Si, hydrogen-indium pair (H$_{\mathrm{i}}$–In$_{\mathrm{Si}}$), charge 0, atom: Si with 3 Si at 2.33 Å and 1 In at 2.51 Å, 2.5 Å from the defect by HSE06 ΔSCF on r²SCAN geometries (remark: such values missed their lab check; one k-point can split like atoms by about 0.3 eV; the frozen core may make Si's shifts 10 to 20% too large) => Si 2p binding energy shift with respect to the pristine bulk -0.47 eV
SiO2 on Si(001) under 1.5% biaxial tension, Si atom (bonded to 3 O at 1.62 to 1.64 Å and 1 Si at 2.42 Å; 1.2 Å from the defect's centre; 3.2 Å into the amorphous SiO2 from the interface) at an O vacancy (charge 0; 2.6 Å into the amorphous SiO2 from the interface) in a stack by PBEsol ΔSCF on HSE06 geometries (remark: atoms' shifts narrowly missed their lab check; one small model of the interface; the frozen core made Si's shifts 12% too large in test molecules; includes this model's interface dipole) => Si 2p CLS vs. the average BE inside defect-free Si 2.84 eV, initial-state contribution to the Si 2p core-level shift relative to the mean line position inside the defect-free Si 1.12 eV, total minus initial-state Si 2p binding energy shift, both relative to the interior average of the defect-free Si 1.72 eV
SiO$_2$/strained-Si$_{0.75}$Ge$_{0.25}$(001) (in-plane lattice constant of Si), mean line of the regular Si atoms inside the amorphous SiO2 in a stack by PBEsol ΔSCF on HSE06 geometries (remark: one small model of the interface; the alloy is an ordered stand-in; the frozen core made Si's shifts 12% too large in test molecules; includes this model's interface dipole) => Si 2p core-electron binding energy shift (ΔCEBE), with the Si$_{0.75}$Ge$_{0.25}$ interior average set to zero 3.90 eV
HfO2/SiO2 on Si(001) (model 2), Si atom (bonded to 3 Si at 2.37 to 2.42 Å; 0.0 Å from the defect's centre; 0.3 Å into the Si from the Si/SiO2 interface at the channel's lower face) at a Si dangling bond (backed by three Si) (charge -1; 0.3 Å into the Si from the Si/SiO2 interface at the channel's lower face) in a stack by HSE06 ΔSCF (remark: atoms' shifts narrowly missed their lab check; one small model of the interface; the frozen core made Si's shifts 12% too large in test molecules) => Si 2p BE shift vs. the same atom without the defect -1.51 eV